Q: What does r²SCAN give for La6CoAu2 (space group P2_1/c)?
A: The quadrupole coupling size (Au) is 153 MHz and the highest NQR line (Au) is 85.1 MHz.